First-principles data

## orthorhombic Co<sub>5</sub>W (#65), +2.4% biaxial strain in the (001) plane
GGA-PBEsol results
remark: doubtful
elastic strain energy: 10.89 meV atom⁻¹

## monoclinic AlInTeS<sub>2</sub> (#8)
r2SCAN+D3(BJ) results
hole effective mass (harmonic mean over directions): 0.522 m_e

## rhombohedral In<sub>2</sub>ZnLi (#166)
r²SCAN results
volume: 20.8 Å³ per atom

## Sc4ZrS (C2/c), at 2 GPa
PET-MAD-S 1.6 (machine-learned potential) results
volume: 22.6 Å³ per atom

## NaGaAsH (P63mc)
GGA-PBEsol results
hole effective mass (harmonic mean over directions): 0.191 m_e
median photon energy of the optical transitions: 3.881 eV

## orthorhombic ordered Ti<sub>0.75</sub>Hf<sub>0.25</sub>C (#65), -2% biaxial strain in the (001) plane
GGA-PBEsol results
volume: 10.2 Å³ per atom

## orthorhombic TaGa<sub>2</sub>PO<sub>8</sub> (#65), at 6 GPa
HSE results
computed direct band gap: 3.240 eV

## Zr2ZnAl (Pmmm)
GGA-PBEsol results
remark: without LO-TO splitting
highest-frequency Γ mode without LO–TO splitting: 294 cm⁻¹

## PdPtCu2O4 (P2/m, no. 10), -3% uniaxial deformation along [001]
r²SCAN results
remark: doubtful
elastic strain energy: 6.937 meV atom⁻¹

## rhombohedral BiBa<sub>2</sub>Br (#166), -3% biaxial strain in the (0001) plane
HSE results
computed direct band gap: 1.429 eV
elastic strain energy: 10.31 meV atom⁻¹
average in-plane stress (tensile positive): -1.301 GPa

## cubic In<sub>7</sub>Ti (#225)
HSE results
K<sub>0</sub>: 57 GPa

## tetragonal Nb<sub>2</sub>TaSi<sub>2</sub> (#127)
MACE-MPA-0 (machine-learned potential) results
elastic tensor component C<sub>44</sub>: 160.6 GPa
isotropic Poisson ratio (VRH): 0.264
isotropic aggregate V<sub>P</sub>: 6.690 km s⁻¹
transverse acoustic velocity v<sub>T</sub> in polycrystalline form: 3.787 km s⁻¹
Debye characteristic temperature from elastic data: 501.1 K

## Ca2Ni2O5 (P4/mmm), +3.6% biaxial strain in the (110) plane
HSEsol results
remark: doubtful
computed energy band gap: 0.70 eV

## orthorhombic MnCu<sub>3</sub>Se<sub>2</sub>S<sub>2</sub> (#35)
PBEsol+DMFT results
computed energy band gap: 0.00 eV

## orthorhombic CuBa<sub>3</sub> (#65)
MACE-MPA-0 (machine-learned potential) results
volume: 53.4 Å³ per atom

## trigonal Zn<sub>2</sub>Mg<sub>4</sub>S<sub>3</sub>Te<sub>3</sub> (#156), at 3 GPa
GGA-PBEsol results
hole effective mass (harmonic mean over directions): 0.357 m_e

## rhombohedral BiLiSi<sub>2</sub>O<sub>6</sub> (#146)
GW (G₀W₀@HSE06) results
computed energy band gap: 5.43 eV

## orthorhombic Cr<sub>2</sub>B<sub>3</sub> (#63), +1% uniaxial strain along [010], other dimensions held
GGA-PBEsol results
near-Fermi-level density of states (DOS, window half-width ≈ 0.2 eV): 0.627 states/eV per atom
elastic strain energy: 1.379 meV atom⁻¹
uniaxial stress (tension positive): 6.159 GPa

## trigonal Ga<sub>7</sub>InSe<sub>7</sub>S (#156)
HSE06@PBE results
computed energy band gap: 1.61 eV

## trigonal SnGeTe<sub>3</sub> (#162)
HSE results
near-Fermi-level density of states (DOS, window half-width ≈ 0.2 eV): 0.317 states/eV per atom

## orthorhombic AuLaO<sub>2</sub> (#58), +1.5% biaxial strain in the (010) plane
HLE17 results
remark: doubtful
effective mass of electrons: 8.59 m_e

## orthorhombic PdAu<sub>2</sub>Ta (#59), on the lattice of TaPt2Pd
GGA-PBEsol results
power reflection coefficient at 589 nm: 48.55 %
index of refraction at 589 nm: 3.890
extinction coefficient κ (λ = 589 nm): 2.516
index of refraction at 193 nm: 1.538
extinction coefficient κ (λ = 193 nm): 2.293

## hexagonal Fe<sub>6</sub>TiGe<sub>4</sub>Si<sub>2</sub> (#191)
HSE12s results
spin polarization around the Fermi energy: 6.43 %

## Na4Y2ScInTe8 (C2/m)
GGA-PBEsol results
formation energy per atom: -1.06 eV per atom

## PrFe2C2 (I4/mmm)
PET-OMat-S (machine-learned potential) results
G<sub>VRH</sub>: 81.91 GPa
Hill-averaged Young's modulus: 208.4 GPa
elastic tensor component C<sub>11</sub>: 292.3 GPa
elastic tensor component C<sub>12</sub>: 71.82 GPa
elastic tensor component C<sub>13</sub>: 105.2 GPa
elastic tensor component C<sub>33</sub>: 226.0 GPa

## orthorhombic AlNi<sub>2</sub>Mg<sub>2</sub> (#71), +2.25% shear strain between [001] and [100]
r²SCAN results
near-Fermi-level density of states (DOS, window half-width ≈ 0.2 eV): 0.421 states/eV per atom
elastic strain energy: 1.217 meV atom⁻¹
stress in shear: 1.126 GPa

## tetragonal HfCrF<sub>6</sub> (#139), at 3 GPa
N12 results
net magnetic moment μ: 0.50 Bohr magnetons per atom

## rhombohedral Bi<sub>3</sub>AsS<sub>2</sub>Te<sub>4</sub> (#160), on the lattice of Bi3SbS2Te4
HSE06+D3(BJ) results
computed direct band gap: 0.655 eV

## Co5CuAl4 (P4/mmm)
GGA-PBEsol results
minimum optical phonon frequency ω<sub>min</sub> at the Γ point (imaginary modes negative): 103.4 cm⁻¹

## tetragonal Al<sub>4</sub>Ti<sub>5</sub> (#139)
GGA-PBEsol results
density: 4.017 g/cm³
avg. NN distance r<sub>NN</sub>: 2.711 angstrom
a: 9.597 angstrom
unit cell dimension c: 3.117 angstrom
mean bond length between the Al site and its 14 nearest neighbours: 2.927 angstrom

## tetragonal Al<sub>3</sub>GaNi<sub>4</sub>La<sub>2</sub> (#115)
mBEEF results
near-Fermi-level density of states (DOS, window half-width ≈ 0.2 eV): 0.753 states/eV per atom

## Be2STe (Pmc21)
r²SCAN results
formation energy per atom: -0.76 eV per atom